## 4H-SiC in P63mc, B on C's site next to B on Si's site, 4H polytype, charge -1, Cs symmetry, local vibrational mode: the only one, mainly a stretch of C-B, in a phonon gap
r²SCAN results
share of the mode's kinetic energy (on a C 1.70 Å from the defect's B, the higher in share of 2 such): 0.42
share of the mode's kinetic energy (on the defect's B nearest to C): 0.18
share of the mode's kinetic energy (on a C 1.70 Å from the defect's B, the lower in share of 2 such): 0.14
share of the mode's kinetic energy (on a C 1.71 Å from the defect's B): 0.02

## wurtzite AlN in P63mc, Sc on Al's site next to interstitial N, charge +1, Cs symmetry, local vibrational mode: the only one, mainly a stretch of N-N
r²SCAN results
share of the mode's kinetic energy (on the defect's N): 0.54
share of the mode's kinetic energy (on an N 1.26 Å from the defect's N): 0.46
angle of the motion from the c axis (for the defect's N): 82 degrees

## indium monophosphide, Be on the In site paired with Si on the In site, charge 0, Cs symmetry, local vibrational mode: the 3rd highest of 12 found about its light atoms
r²SCAN results
remark: further local modes may be missing; the cell may be too small
share of the mode's kinetic energy (on the defect's Si): 0.59
share of the mode's kinetic energy (on a P 2.32 Å from the defect's Si, the higher in share of 2 such): 0.18
share of the mode's kinetic energy (on a P 2.32 Å from the defect's Si, the lower in share of 2 such): 0.18
angle of the motion from a ⟨110⟩ direction (for the defect's Si): 1 degrees

## 2H-MoS2 in P63/mmc, C on S's site next to Ti on Mo's site, 2H polytype, at the measured lattice, charge 0, Cs symmetry, local vibrational mode: the 2nd highest of 3
r²SCAN results
share of the mode's kinetic energy (on the defect's C): 0.80
share of the mode's kinetic energy (on a Ti 2.06 Å from the defect's C): 0.07
share of the mode's kinetic energy (on a Mo 2.00 Å from the defect's C): 0.05
share of the mode's kinetic energy (on an S 2.01 Å from the defect's C): 0.04
angle of the motion from the c axis (for the defect's C): 74 degrees